Computed values

| crystal | method | remark | atomic adsorption energy at the ascending step edge, relative to the free atom (negative if bound) [eV] |
|---|---|---|---|
| single Al adatom at a close-packed step of Pt(100) | r2SCAN+rVV10 | this method missed its lab check on metal adatoms; the program warned about an electronic state | -6.464 |
| a single Sn adatom at a close-packed step of Cu(100) | RPBE | the same calculation in r2SCAN+rVV10 missed its lab check on metal adatoms | -3.453 |
| isolated Mg(ads) at step B (triangular microfacet) of Pd(111) | RPBE | the same calculation in r2SCAN+rVV10 missed its lab check on metal adatoms; the slab's magnetism may be an artefact | -2.891 |
| single W adatom at a close-packed step of Ta(110) | r2SCAN+rVV10 | this method missed its lab check on metal adatoms; the slab's magnetism may be an artefact | -7.547 |